1. Zr<sub>3</sub>C<sub>2</sub>S (space group P6<sub>3</sub>/mmc, #194): r2SCAN with the coupling to phonons Sommerfeld coefficient γ in r2SCAN, with any correction for spin-orbit coupling 2.94 mJ/(mol K²)
2. Y3RuAl3Si2 (space group P-62m): r2SCAN with the coupling to phonons Sommerfeld coefficient γ in r2SCAN, with any correction for spin-orbit coupling 8.00 mJ/(mol K²)